DFT results

formula & functional & remark & result \\
\hline
cubic GaP(100) with an anticotunnite Cs$_2$S(100) overlayer & r2SCAN+rVV10 & - & ideal work of separation (W$_{sep}$) 0.705 J/m²; shortest nearest-neighbor distance across the interface 2.27 Å; interface dipole potential step ΔV -2.85 eV \\
cubic TiN(100) with a cubic YSb(100) overlayer & r2SCAN+rVV10 & - & ideal work of separation (W$_{sep}$) 1.12 J/m²; shortest nearest-neighbor distance across the interface 2.64 Å; ΔΦ (YSb relative to TiN) 1.30 eV \\
Fm-3m Au(111) on P-3m1 Tm2O2S(0001) & r2SCAN+rVV10 & - & shortest nearest-neighbor distance across the interface 2.58 Å; interface dipole potential step ΔV 0.819 eV \\
V$_3$Pd/amorphous ZrO$_2$ interface & r2SCAN & a learned potential made the glass & work function Φ of the detached electrode 4.01 eV; work of adhesion W$_{ad}$ for rigid separation 3.17 J/m² \\
antiferroelectric PbZrO$_3$(001)/rhombohedral BaTiO$_3$(11$\bar{2}$0) heterostructure & r2SCAN+rVV10 with HSE06 band edges & - & valence band step from BaTiO$_3$ to PbZrO$_3$ 1.91 eV; conduction band step from BaTiO$_3$ to PbZrO$_3$ 1.78 eV \\
face-centered cubic Au(100) with a cubic LaSn$_3$(100) overlayer, fit 3 & r2SCAN+rVV10 & - & ideal work of separation (W$_{sep}$) 2.27 J/m²; shortest nearest-neighbor distance across the interface 2.70 Å; ΔΦ (LaSn$_3$ relative to Au) -1.74 eV \\
trigonal CaMg$_2$N$_2$(10$\bar{1}$1) with an orthorhombic ScGe$_2$(010) overlayer & r2SCAN+rVV10 & this method failed a lab check: work of separation & ideal work of separation (W$_{sep}$) 1.23 J/m² \\
monoclinic BaTi$_2$O$_5$(10$\bar{1}$) with a Co2Si-type Ni$_2$Ge(101) overlayer & r2SCAN+rVV10 & - & shortest nearest-neighbor distance across the interface 1.84 Å; interface dipole potential step ΔV 1.36 eV \\